Calculations on Zn on Al's site near the interface of amorphous Al2O3 on amorphous InGa3Zn2O8 (0.2 Å into the amorphous InGa3Zn2O8 from interface 1, at a site bonded to 5 O) with HSE06 (remark: one site in one model; a metastable level; involves a charge at which the stack's own anions bond to each other; this method missed its lab check; includes rebonding) yield a ΔQ = (Σ mi ΔR_i²)^½ between charge states +1 and 0 of 6.7 amu^½ Å.